Simulation summary

r2SCAN+U shifted to the HSE06 gap gives monoclinic CaLa2VO6 [P21/c] a RI at 589 nm (49° from the c axis) of 2.09, a refractive index for 589 nm light polarised parallel to the b-axis of 2.15 and an index of refraction at 15° to the a-axis for a wavelength of 589 nm of 2.19.

DFT (r2SCAN) predicts that V2Ir3Al [P4/mmm] has a worst-axis resistivity scaling figure of merit ρ0 × λ of 16.4 ×10⁻¹⁶ Ω m².

hybrid DFT (HSE06) gives trigonal Cs3CaCd2F9 [P-3m1] a calculated energy band gap of 6.57 eV.

DFT (r2SCAN) predicts that orthorhombic V2IrB2 [Pnnm] has a colour parameter L* of 79, an a* value of 0.00, a CIE b* of 1 and a chroma C* of 1.

r2SCAN shifted to the HSE06 gap predicts that orthorhombic Gd3OsO7 [Amm2] has a real part of the refractive index for E ∥ a at 589 nm of 2.53, a refractive index for 589 nm light polarised parallel to the b-axis of 2.29 and an index of refraction along c at a wavelength of 589 nm of 2.29.

DFT (r2SCAN) gives V2CoIr [P4/mmm] an interband imaginary permittivity ε″ at 0.5 eV of 46, an interband imaginary permittivity ε″ at 0.75 eV of 33, an interband imaginary permittivity ε″ at 1 eV of 32, an interband imaginary permittivity ε″ at 1.25 eV of 40, an interband imaginary permittivity ε″ at 1.5 eV of 41 and an interband imaginary permittivity ε″ at 2 eV of 44.

DFT (r2SCAN) gives Y4PdAg2Al [R-3m] (remark: metallic, and in good metals electrons carry most of the heat) a Pugh ratio (K/G) of 2.50, a speed of longitudinal sound waves of 4.30 km/s, a transverse sound velocity of 2.20 km/s, an average elastic wave velocity vm of 2.46 km/s, a Debye temperature (ΘD) of 257 K and a minimal lattice thermal conductivity (k_min) of 0.59 W m-1 K-1.

r2SCAN+rVV10 gives monoclinic SrCaPb2Br8 [P2/m] an E_form of -1.67 eV atom⁻¹.

DFT (r2SCAN) gives RhTi2S4 [C2/m] an electronic density of states at the Fermi level N(EF) of 0.53 per eV per atom.

DFT (r2SCAN) gives orthorhombic Ca2Pd2Pt6P [Amm2] an optical absorption per unit volume of a small spherical particle in water between 400 and 700 nm of 16 μm²/μm³ and an optical absorption per unit volume of a small spherical particle in water between 700 and 1350 nm of 4.4 μm²/μm³.

r2SCAN+rVV10 predicts that Cs3PbBi2 [Ibam] has an E_form of -0.44 eV atom⁻¹.

r2SCAN + SOC predicts that triclinic C17H15NO3 [P-1] has a SOC-induced valence-band spin splitting of 0.00 meV, an α (VB spin splitting) of 0.00 eV Å, a spin splitting of the conduction band of 0.00 meV and a k-linear conduction-band spin-splitting coefficient of 0.00 eV Å.

DFT (r2SCAN) predicts that monoclinic SrV2O6 [C2/m] has a rigidity modulus of 22.4 GPa, an elastic modulus (E) of 52.4 GPa, a Poisson's ratio of 0.17, a crystallographic density Dx of 3.43 g/cm3, a bulk modulus under hydrostatic loading of 14.1 GPa and a universal anisotropy index (5G_V/GR + KV/KR − 6) of 13.

r2SCAN+rVV10 gives NaCl-type SrTe a volume of 37.0 Å3/atom.

DFT (r2SCAN) predicts that CsCuGeF6 [C2] has an energy offset between the first and second valence bands of 0.27 eV.

DFT (r2SCAN) predicts that RhPd2Be3 [P4/mmm] has an interband imaginary permittivity ε″ at 3 eV of 12 and an interband imaginary permittivity ε″ at 5 eV of 6.0.